r2SCAN+rVV10 predicts that an N atom (in C6H18HfN3; bonded to 2 C and Hf, and to Hf of the surface) of the adsorbed product of the step N-H* + Hf(NMe2)4 → N-Hf(NMe2)3* + HNMe2 on aminated m-HfO₂(001) (3.8 μ-NH₂ nm⁻², 3.8 μ-OH nm⁻²) (coverage 0.95 per nm²) (remark: the surface is metastable, as it has a lower form; the product may have lower forms) has a shortest bond length N-C of 1.47 Å, a longest bond length N-C of 1.48 Å, a bond length N-Hf of 2.27 Å, a bond length N-Hf (to the surface) of 2.50 Å and a height above the adsorbate-free surface's top heavy atom of 1.1 Å.